DFT results

Within hybrid DFT (HSE06), the Pt_Si defect in 3C-SiC (3C polytype, charge 0, spin 1, about Cs symmetry, nucleus: Pt with 4 C at 2.04 to 2.05 Å, part of the defect and with the most spin) (remark: transition-metal guests' couplings missed their lab check; the ground state is unsure; the orbital term is left out, and may be large) is found to have an axial hyperfine parameter b for platinum-195 (defined by A∥ = a + 2b) of -84.5 MHz.